Calculated properties

Tm₃ScS₆ (space group #12) by HSE06 hybrid DFT (remark: 4f levels left out) → computed smallest valence-to-conduction band separation at the same k-point 2.69 eV
Rb3PdO2 (space group P41212) by HSE06 hybrid DFT → computed smallest valence-to-conduction band separation at the same k-point 1.79 eV
MnFe₄N₅ (space group #160) by r2SCAN meta-GGA → V/N 10.9 Å^3/atom
Zn₃AlCrN₄ (space group #1) by r2SCAN meta-GGA → heat of formation -0.52 eV per atom
V3CrFe2 (space group P-3m1) by r2SCAN meta-GGA → heat of formation -0.07 eV per atom
KNbMoO₆ (space group #100) by r²SCAN+rVV10 → V/N 13.6 Å^3/atom
BaV₃NS₄ (space group #12) by r2SCAN meta-GGA → heat of formation -1.48 eV per atom
CoSbF₆ (space group #1) by r²SCAN+U+rVV10 → computed bandgap energy 2.00 eV
Mn₂B (space group #63) by r2SCAN meta-GGA → heat of formation -0.28 eV per atom [experiment: Mn2B (tetragonal, I4/mcm): formation enthalpy = -0.316 eV/atom (298 K)]
CuHfVO₅ (space group #12) by PET-MAD, harmonic, on a structure that the potential relaxed and DFT didn't → minimum optical mode frequency at Γ from a machine-learning force field (MLFF, imaginary modes negative) -36 cm⁻¹, ω_max(Γ) (MLIP, no LO-TO splitting) 903 cm⁻¹, phonon ω_min over cell-doubling q (ML potential, < 0 if imaginary) -39 cm⁻¹, MLIP minimum phonon frequency ω_min (negative if imaginary, otherwise 0) -39 cm⁻¹, maximum phonon frequency (machine-learning potential) 935 cm⁻¹
BaCdAs2 (space group Imm2) by HSEsol → computed bandgap energy 0.20 eV
TiTa₂N₂ (space group #166) by r2SCAN meta-GGA → G 126 GPa, Young's modulus E 332 GPa
ScV2Ge (space group P4/mmm) by r2SCAN meta-GGA → heat of formation -0.47 eV per atom
K7Mg3Ru2Nb2O12F9 (space group P4/nmm) by r2SCAN meta-GGA → largest atomic magnetic moment 1.31 μB, magnetic polarization J 0.00 T, E(lowest non-FM order) − E(FM) -126 meV per magnetic atom
LiTlBr4 (space group I-4) by r²SCAN+rVV10 → heat of formation -0.94 eV per atom
ZrOSe (space group #166) by r²SCAN+rVV10 → heat of formation -2.63 eV per atom